Calculated properties

1. L21 AlCo2Fe: PBEsol cell parameter a 5.642 Å, density 7.421 g/cc, avg. NN distance r_NN 2.443 Å [experimental value: a = 5.73 Å (298 K)]
2. HfTi3Si4 (Pm), +1% biaxial strain in the (001) plane, other dimensions held: PBE theoretical band gap 0.00 eV
3. GeSi11 (P-4m2), +2.4% biaxial strain in the (001) plane: Tersoff (force field) E_strained − E_unstrained 9.953 meV/atom, average in-plane stress (tensile positive) 3.229 GPa
4. tetragonal RhRuTi2 (P4/mmm): PBE DOS within ~0.2 eV of E_F 0.823 states/eV per atom, average band velocity magnitude at E_F 3.663 10⁵ m/s